Simulation summary

Mg5NiZn4 (space group P4/mmm), (110) surface, 6.7 Å film; r²SCAN; mean nearest-neighbour distance 2.722 angstrom
Ga4Se3S (space group P-6m2), neutral Ga-on-Se antisite (site 3 of 3), 48-atom cell, from the pure elements; SCAN+rVV10 (remark: doubtful: it includes the strain energy of another functional's geometry); ΔEf 3.24 eV